Calculated properties

Q: What does r2SCAN+rVV10 give for Br8 Na2 Sr3 in C2/m, No. 12?
A: The EFG tensor eigenvalue V_zz for Na is 0.39 ×10²¹ V/m², the (V_xx − V_yy)/V_zz at the Na site is 0.47, the magnitude of the Na quadrupole coupling constant is 0.990 MHz and the highest nuclear quadrupole resonance frequency of sodium is 0.513 MHz.

Q: What does DFT (r2SCAN) give for chalcopyrite-type zinc germanium phosphide?
A: The EFG tensor eigenvalue V_zz for Zn is 0.76 ×10²¹ V/m², the (V_xx − V_yy)/V_zz at the Zn site is 0.00, the magnitude of the Zn quadrupole coupling constant is 2.25 MHz, the highest nuclear quadrupole resonance frequency of zinc is 0.676 MHz, the EFG tensor eigenvalue V_zz for Ge is 0.022 ×10²¹ V/m² and the (V_xx − V_yy)/V_zz at the Ge site is 0.00.

Task: estimate the DFT (r2SCAN) result for Mg1 Sc2 Sn3 in C2/c, No. 15.
Answer: EFG tensor eigenvalue V_zz for Sc 0.61 ×10²¹ V/m², (V_xx − V_yy)/V_zz at the Sc site 0.79, magnitude of the Sc quadrupole coupling constant 3.27 MHz, highest nuclear quadrupole resonance frequency of scandium 0.653 MHz, EFG tensor eigenvalue V_zz for Mg 0.17 ×10²¹ V/m² and (V_xx − V_yy)/V_zz at the Mg site 0.16

Task: estimate the DFT (r2SCAN) result for La1 Ni1 Pd1 Si2 in I-4m2, No. 119.
Answer: EFG tensor eigenvalue V_zz for Si 2.37 ×10²¹ V/m² and (V_xx − V_yy)/V_zz at the Si site 0.14

Q: What does DFT (r2SCAN) give for Au5 Sn3 Sr2 in Ibam, No. 72?
A: The EFG tensor eigenvalue V_zz for Sr is -1.45 ×10²¹ V/m², the (V_xx − V_yy)/V_zz at the Sr site is 0.92, the magnitude of the Sr quadrupole coupling constant is 10.7 MHz and the highest nuclear quadrupole resonance frequency of strontium is 1.66 MHz.

Task: estimate the DFT (r2SCAN) result for In4 Pd2 Rh1 in I4/mmm, No. 139.
Answer: EFG tensor eigenvalue V_zz for Rh 1.65 ×10²¹ V/m², (V_xx − V_yy)/V_zz at the Rh site 0.00, EFG tensor eigenvalue V_zz for Pd -2.64 ×10²¹ V/m², (V_xx − V_yy)/V_zz at the Pd site 0.66, magnitude of the Pd quadrupole coupling constant 42.2 MHz and highest nuclear quadrupole resonance frequency of palladium 11.8 MHz

Q: What does r2SCAN+rVV10 give for Ba1 Ca1 Cl6 Hg1 in P-31c, No. 163?
A: The EFG tensor eigenvalue V_zz for Ba is -0.28 ×10²¹ V/m², the (V_xx − V_yy)/V_zz at the Ba site is 0.00, the magnitude of the Ba quadrupole coupling constant is 1.61 MHz, the highest nuclear quadrupole resonance frequency of barium is 0.804 MHz, the EFG tensor eigenvalue V_zz for Ca is 0.116 ×10²¹ V/m² and the (V_xx − V_yy)/V_zz at the Ca site is 0.00.

Q: What does DFT (r2SCAN) give for Al2 Ge1 La1 Pd1 in I4mm, No. 107?
A: The EFG tensor eigenvalue V_zz for Ge is -0.76 ×10²¹ V/m², the (V_xx − V_yy)/V_zz at the Ge site is 0.00, the magnitude of the Ge quadrupole coupling constant is 3.60 MHz and the highest nuclear quadrupole resonance frequency of germanium is 0.599 MHz.